Computed values

Formula  Space group  Method  Result
RbCdScSe3  P21/m, #11  r²SCAN+rVV10  nearest neighbours (Cd–Se) 2.57 Å; nearest neighbours (Sc–Se) 2.62 Å; nearest neighbours (Rb–Se) 3.39 Å
C12H12O2S  P1  r²SCAN+rVV10  nearest neighbours (C–H) 1.08 Å; nearest neighbours (C–O) 1.22 Å; nearest neighbours (C–C) 1.34 Å; nearest neighbours (C–S) 1.82 Å
Na2Nb3Cl9  C2/m  r²SCAN  nearest neighbours (Nb–Cl) 2.45 Å; nearest neighbours (Na–Cl) 2.82 Å
ZrNbMn2  I4/mmm  r²SCAN  nearest neighbours (Nb–Mn) 2.88 Å; nearest neighbours (Zr–Mn) 2.88 Å
cubic KClO4  -  r²SCAN  nearest neighbours (Cl–O) 1.45 Å; nearest neighbours (K–O) 3.13 Å
Ni6Al3Si  P21/m  r²SCAN  nearest neighbours (Ni–Si) 2.25 Å; nearest neighbours (Ni–Al) 2.38 Å; nearest neighbours (Ni–Ni) 2.43 Å
Ca2RhBi2  C2/m  r²SCAN+rVV10  nearest neighbours (Rh–Bi) 2.68 Å; nearest neighbours (Ca–Rh) 3.21 Å; nearest neighbours (Ca–Bi) 3.24 Å
Ca4Pd  Ibam, #72  r²SCAN  nearest neighbours (Ca–Pd) 2.99 Å
Ba2YTaS6  R-3m, #166  r²SCAN+rVV10  nearest neighbours (Ta–S) 2.41 Å; nearest neighbours (Y–S) 2.61 Å; nearest neighbours (Ba–S) 3.33 Å
Y3Co4Ge4  Immm, #71  r²SCAN  nearest neighbours (Co–Co) 2.38 Å; nearest neighbours (Co–Ge) 2.48 Å; nearest neighbours (Y–Ge) 2.92 Å
Na3LaMn3O3(AsO4)3  P63/m  r²SCAN+U  nearest neighbours (As–O) 1.66 Å; nearest neighbours (Mn–O) 1.89 Å; nearest neighbours (Na–O) 2.29 Å; nearest neighbours (La–O) 2.53 Å
Hf2Ta2Rh  I4/mmm, #139  r²SCAN  nearest neighbours (Ta–Ta) 2.79 Å; nearest neighbours (Hf–Rh) 2.84 Å